Computed values

At the DFT-r2SCAN level, the calcium niobium oxide CaNb₂O₄ (Pbcm) shows an elastic constant C11 of 383 GPa, an elastic constant C12 of 59.1 GPa, an elastic constant C13 of 119 GPa, an elastic constant C22 of 299 GPa, an elastic constant C23 of 53.6 GPa and an elastic constant C33 of 380 GPa.

At the DFT-r2SCAN level, Ta₁₁W intermetallic (Cmmm) shows an elastic constant C44 of 73.6 GPa, an elastic constant C55 of 73.0 GPa and an elastic constant C66 of 60.9 GPa.

According to r2SCAN+rVV10, the strontium aluminum arsenide Sr₃Al₂As₄ (C2/c) has an elastic constant C11 of 98.7 GPa, an elastic constant C12 of 23.9 GPa, an elastic constant C13 of 33.4 GPa, an elastic constant C22 of 120 GPa, an elastic constant C23 of 25.7 GPa and an elastic constant C33 of 81.0 GPa.

According to DFT-r2SCAN, V₄GaAl₄ intermetallic (I4/mmm) has an elastic constant C11 of 235 GPa, an elastic constant C12 of 26.3 GPa, an elastic constant C13 of 75.2 GPa, an elastic constant C33 of 168 GPa, an elastic constant C44 of 95.6 GPa and an elastic constant C66 of 70.8 GPa.

According to r2SCAN+rVV10, I₂OSr₂ (Ibam) has an elastic constant C44 of 7.6 GPa, an elastic constant C55 of 19.4 GPa and an elastic constant C66 of 8.2 GPa.

At the r2SCAN+rVV10 level, ordered Mg₀.₅Cd₀.₅Se (Pc) shows an elastic constant C11 of 71.9 GPa, an elastic constant C12 of 26.0 GPa, an elastic constant C13 of 33.6 GPa, an elastic constant C22 of 61.4 GPa, an elastic constant C23 of 41.3 GPa and an elastic constant C33 of 94.7 GPa.

According to DFT-r2SCAN, Ni₅Zn₃ intermetallic (Cmmm) has an elastic constant C11 of 205 GPa, an elastic constant C12 of 168 GPa, an elastic constant C13 of 166 GPa, an elastic constant C22 of 243 GPa, an elastic constant C23 of 131 GPa and an elastic constant C33 of 247 GPa.

According to DFT-r2SCAN, TaFeGe (Pnma) has an elastic constant C11 of 291 GPa, an elastic constant C12 of 178 GPa, an elastic constant C13 of 105 GPa, an elastic constant C22 of 257 GPa, an elastic constant C23 of 136 GPa and an elastic constant C33 of 283 GPa.